compound, system, method, remark, ²H QCC (C_Q) [MHz], quadrupole asymmetry parameter η
amorphous InGaZnO4 (a-InGaZnO4), "H atom (neighbours Zn at 1.54 Å (which has 3 O), Ga at 1.95 Å (5 O); nearest O at 2.40 and 2.52 Å) at an O vacancy holding one H (charge -1; as H on metal; the missing O was bonded to 2 Ga and 2 Zn; nearest metals Zn at 2.0 Å, Ga at 2.0 Å, Zn at 2.0 Å, Ga at 2.4 Å and Zn at 3.3 Å)", HSE06 on r²SCAN geometries, "such values missed their lab check, which had only other elements; a learned potential made the glass; metals trap two of the electrons, and in HSE06 such forms are almost never as stable as charge +1", 0.097, 0.02